DFT results

boron monoarsenide (BAs) (space group F4̄3m), antimony on a boron site at a coherent twin boundary (CTB) on (111), rotational twin, charge state 0
functional: r2SCAN (VASP)
Bader charge of Sb (on the site nearest the fault plane): 0.5 e
shortest Sb-As distance (on the site nearest the fault plane): 2.518 Å
displacement of Sb off its site (on the site nearest the fault plane): 0.30 Å
Bader charge of Sb (far from the fault): 0.5 e
shortest Sb-As distance (far from the fault): 2.512 Å
displacement of Sb off its site (far from the fault): 0.22 Å

elemental ruthenium (Ru) (space group P6₃/mmc), vacancy-mediated migration of antimony, replacing ruthenium, with a ruthenium-site vacancy as its partner
functional: r2SCAN meta-GGA
Bader charge of Sb (in the lowest state): 0.41 e
magnetic moment of Sb (in the lowest state): 0 μB
relaxation volume (in the lowest state): 1.6 Å³
shortest Sb-Ru distance (in the lowest state): 2.65 Å

germanium (Ge), antimony–silicon complex (Sb_{Ge}–Si_{Ge}), at the measured lattice, charge +1, atom: Sb with 1 Si at 2.58 Å and 3 Ge at 2.63 Å, part of the defect
functional: r2SCAN meta-GGA
Bader charge of Sb (ground state): -0.09 e

silanol-terminated SiO₂ (α-cristobalite, (101) face) with 4.9 single ≡Si–OH sites per nm², Sb atom (in C2H7NOSb; bonded to O and N, and to O of the surface) of the adsorbed product of the step O-Sb(NMe2)2* + H2O → O-Sb(NMe2)(OH)* + HNMe2 (earlier: Sb(NMe2)3 binds at O-H and loses NMe2 as HNMe2), surface coverage 0.61 nm⁻²
functional: r2SCAN on r2SCAN+rVV10 geometries
remark: the product may have lower forms; less sure, as electrons probably drifted into a level that the hole pulls down
Bader charge of Sb (with the core hole, counting its charge): 2.18 e
adsorbate's gain of Bader electrons with the core hole (which overstates the charge transfer): 0.22

dipalladium silicide (Pd₂Si) (space group P6̄2m), vacancy-mediated migration of antimony, replacing palladium, with a palladium-site vacancy as its partner
functional: r2SCAN meta-GGA
Bader charge of Sb (in the lowest state): 0.37 e
magnetic moment of Sb (in the lowest state): 0 μB
relaxation volume (in the lowest state): 10.0 Å³
shortest Sb-Pd distance (in the lowest state): 2.61 Å
shortest Sb-Si distance (in the lowest state): 2.87 Å

an extra Sb atom in amorphous Si3N4, charge -1, mean over cells' lowest sites
functional: r2SCAN meta-GGA
remark: a learned potential made the glass; the guest binds to a flaw of the glass in some cells
Bader charge of Sb: 0.61 e

Ni₂Al₃ (space group P3̄m1), vacancy-mediated migration of antimony, replacing aluminum, with an aluminum-site vacancy as its partner
functional: r2SCAN meta-GGA
Bader charge of Sb (at the transition state): -0.34 e
magnetic moment of Sb (at the transition state): 0 μB
relaxation volume (at the transition state): 3.8 Å³
shortest Sb-Ni distance (at the transition state): 2.45 Å
shortest Sb-Al distance (at the transition state): 2.82 Å

nickel disilicide (NiSi₂) (space group Fm3̄m), vacancy-mediated migration of antimony, replacing silicon, with a silicon-site vacancy as its partner
functional: r2SCAN meta-GGA
Bader charge of Sb (at the transition state): 0.33 e
magnetic moment of Sb (at the transition state): 0 μB
relaxation volume (at the transition state): 6.0 Å³
shortest Sb-Ni distance (at the transition state): 2.42 Å
shortest Sb-Si distance (at the transition state): 2.80 Å

V2N (space group P-31m), interstitial Sb
functional: r2SCAN meta-GGA
Bader charge of Sb: -1.03 e
magnetic moment of Sb: 0 μB
relaxation volume: 24.8 Å³
shortest Sb-V distance: 2.38 Å

AuAl2 (space group Fm-3m), Sb on Al's site
functional: r2SCAN meta-GGA
Bader charge of Sb: 0.12 e
magnetic moment of Sb: 0 μB
relaxation volume: 9.7 Å³
shortest Sb-Au distance: 2.71 Å
shortest Sb-Al distance: 3.09 Å